Compound, Space group, Case, Method, Result, experiment
Zn8Te3Se5, Cm, -, HSE06+D3, calculated Eg 1.95 eV, -
Sb2Se2S, Cm, -, HSE06+D3, volume per atom 26.2 Å³/atom, -
Fe11Co5, P4/mmm, "neutral missing iron atom (v_{Fe}) (site 1 of 4), calculated in a cell of 32 atoms", r2SCAN+rVV10, DOS within ~0.4 eV of EF 0.388 states/eV per atom; spin polarization P close to the Fermi level -32.78 %; total spin magnetic moment of the cell 75.05 μ_B; highest spin moment of any atom 3.008 μ_B, -
Li2PtF6, P4_2/mnm, "neutral missing platinum atom (v_{Pt}), calculated in a cell of 36 atoms", DD-PBE0, total spin magnetic moment of the cell 4 μ_B; highest spin moment of any atom 0.679 μ_B, -
Ba2HgSb2(100), Cmc2_1, 4.9 Å slab, HSEsol, E_vac − E_VBM 3.07 eV, -
PbSnSTe(010), P2_1/m, 4.3 Å slab, hybrid DFT (HSE06), average nearest-neighbour interatomic distance 2.726 Å; extent of the slab's atomic coordinates along the surface normal 2.066 Å; minimum interatomic distance 2.598 Å, -
chalcopyrite CuAlTe2, -, -, hybrid DFT (HSE06), calculated largest gap near EF 2.180 eV; calculated E_LUMO − E_HOMO 2.180 eV, band gap = 2.06 eV (approximate)
ZrPtPd2, P4/mmm, -, hybrid DFT (HSE06), calculated Eg 0.00 eV, -
ordered TiIn0.8Al0.2, P4/mmm, -, LDA+SOC, calculated Eg 0.00 eV, -
ordered PdNiSn0.5Ge0.5, P-1, -, DFT (r2SCAN), volume per atom 14.7 Å³/atom, -
CaPb2O2Cl2, C2/m, "sheet, 1 layer", r2SCAN+rVV10, E_vac − E_VBM 6.41 eV, -
MnFeIr4Ga8, C2/m, -, DFT (r2SCAN), net spin moment 0.42 μB/atom, -